DFT results

Crystal, Space group, System, Theory, Remark, Ionization potential [eV]
K2PrCl5, "Pnma, No. 62", (011) surface, r²SCAN+rVV10, 4f levels left out, 6.90
paratellurite (tellurium dioxide), -, (101) surface, r²SCAN+rVV10, -, 6.38
germanium dioxide, "I4/m, No. 87", (110) surface, DFT-r2SCAN, -, 8.85
BeAl2SiN4, "Pc, No. 7", (010) surface, DFT-r2SCAN, -, 5.75